DFT results

The reaction MoO2Cl2 → MoO2Cl* + Cl* at a full inhibitor layer of 1,2-ethanedithiol (bound by ethanedithiol → C2H5S2* + ½ H2; 3.4 per nm²), less one molecule per cell, on clean TiN(100) (slab cell with a surface area of 1.78 nm²) was studied in r2SCAN+rVV10 (remark: an unconfirmed saddle; the reference layer relaxed to a lower form), where its net Bader charge of the reacting Ti atom at the TS equals 1.93 e, its net Bader charge of the reacting Mo atom at the TS equals 2.18 e and its net Bader charge of the reacting Cl atom at the TS equals -0.70 e. H2 adsorbed on a full inhibitor layer of butyltrihydroxysilane (bound by Si(nBu)(OH)3 + NH2* → SiC4H11O3* + NH3; 3.4 per nm²) on amorphous Si$_{3}$N$_{4}$ with surface densities of 4.3 NH$_{2}$ and 4.3 NH per nm² (at a gas pressure of 10 Pa, in a 1.16 nm² simulation cell) was studied in transition-state theory on r2SCAN+rVV10 (remark: this method missed its lab check on layers' densities and losses; one patch of a glass that a learned potential made; the slab has a lower form), where its lg θ$_{eq}$ for molecular adsorption at 250 °C, with no reactions considered equals -8.7. The reaction CoCp(CO)2 → Co(CO)2* + C5H5* (CoCp(CO)2 = dicarbonyl(cyclopentadienyl)cobalt) on non-crystalline HfO$_{2}$ with 6.7 surface OH groups per square nanometer (slab cell with a surface area of 1.19 nm²) was studied in optB88-vdW//r2SCAN+rVV10 (remark: not checked against measurements; one patch of a glass that a learned potential made), where its adsorbed-product state energy with respect to the isolated reactants equals 0.44 eV. The reaction [C4H9S]* + AlMe2(OiPr) → Me* + [C4H9S]AlMe(OiPr) (AlMe2(OiPr) = isopropoxodimethylaluminium) at a full inhibitor layer of butanethiol (bound by BuSH → C4H9S* + ½ H2; 6.1 per nm²) on bare tungsten(110) (slab cell with a surface area of 1.48 nm²) was studied in rev-vdW-DF2//r2SCAN+rVV10 (remark: not checked against measurements; an inhibitor lifts off the surface, over an unknown barrier; from a constrained structure, not a true saddle), where its transition-state energy referenced to the reactants at infinite separation equals 3.32 eV and its activation barrier from the adsorbed state equals 3.65 eV. The reaction O-H* + Mn(iPr-amd)2 → O-Mn(iPr-amd)* + HiPr-amd (Mn(iPr-amd)2 = bis(N,N'-diisopropylacetamidinato)manganese) at a full inhibitor layer of (dimethylamino)trimethylsilane (bound by SiMe3(NMe2) + H* → SiC3H9* + C2H7N; 2.8 per nm²), less one molecule per cell, on amorphous SiO2 with 4.1 OH per nm² (1.45 nm² cell, gas at 10 Pa) was studied in transition-state theory on rev-vdW-DF2//r2SCAN+rVV10 (remark: not checked against measurements; one patch of a glass that a learned potential made; the slab has a lower form; with estimated vibrations), where its log10(k_−1/s⁻¹) for the reverse step at 250 °C equals 5.0 and its log10 γ (γ = reaction probability per collision) at 250 °C equals -10.0. Within r2SCAN+rVV10, the reaction Ru(tmm)(CO)3 → C7H5O3Ru* + H* (by C-H scission; Ru(tmm)(CO)3 = tricarbonyl(trimethylenemethane)ruthenium) on bare Cu(111) (0.88 nm² cell) (remark: this method missed its lab check on barriers) is found to have a transition-state energy referenced to the reactants at infinite separation of -0.05 eV and a max ΔE‡ from a minimum on the path of 1.12 eV. Within transition-state theory on rev-vdW-DF2//r2SCAN+rVV10, the reaction CoCp2 → C10H9Co* + H* (by C-H scission; CoCp2 = bis(cyclopentadienyl)cobalt) at a full inhibitor layer of bis(dimethylamino)dimethylsilane (bound by SiMe2(NMe2)2 → SiC6H17N2* + ½ H2; 1.9 per nm²) on bare Ru(0001) (1.57 nm² cell, gas at 10 Pa) (remark: not checked against measurements; the inhibitors move aside, over an unknown barrier; with estimated vibrations) is found to have an Arrhenius activation energy of the surface reaction starting from the adsorbed state at 250 °C of 1.00 eV, a log10 of the first-order rate constant for reaction of the adsorbed species, in s⁻¹, at 250 °C of 2.1, a log10(k_−1/s⁻¹) for the reverse step at 250 °C of 5.3 and a log10 γ (γ = reaction probability per collision) at 250 °C of -9.3. Within optB88-vdW//r2SCAN+rVV10, the reaction [C2H5O]* + MoCl5 → Cl* + [C2H5O]MoCl4* at a full inhibitor layer of ethanol (bound by EtOH → C2H5O* + ½ H2; 5.4 per nm²), less one molecule per cell, on bare cobalt(0001) (slab cell with a surface area of 1.47 nm²) (remark: not checked against measurements; from a constrained structure, not a true saddle; its electronic state is in doubt; the reference layer relaxed to a lower form) is found to have a transition-state energy referenced to the reactants at infinite separation of -1.87 eV and an activation barrier from the adsorbed state of 1.22 eV. Within transition-state theory on optB88-vdW//r2SCAN+rVV10, the reaction MoF6 → MoF5* + F* at a full inhibitor layer of pyridine (bound by pyridine → C5H4N* + ½ H2; 4.6 per nm²) on bare molybdenum(110) (at a gas pressure of 10 Pa, in a 1.54 nm² simulation cell) (remark: not checked against measurements; each molecule is taken to wait as the bound ion; from a constrained structure, not a true saddle; the adsorbed precursor is ionized, so this holds only at about one per cell; the product can fall back, so it assumes a further step that takes 1 s; the top may be a constrained point on the way into the layer; with estimated vibrations) is found to have a base-10 logarithm of the per-site net rate in s⁻¹ at 250 °C, assuming no competing reactions of -12.3, a base-10 logarithm of the per-site net rate in s⁻¹ at 400 °C, assuming no competing reactions of -9.8 and a base-10 logarithm of the per-site net rate in s⁻¹ at 550 °C, assuming no competing reactions of -8.2.